Crystal & Case & Theory & Nearest-neighbour Si–W spacing (minimum) [Å] & net Bader charge of the Si solute atom [e] & Segregation-induced normal expansion of the grain boundary, relative to the undecorated boundary [Å] \\
\hline
Si at the Σ5 (001) twist grain boundary in bcc W & substituting for W, 1.0 solute atoms per nm² & r2SCAN & 2.62 & -0.51 & 0.00 \\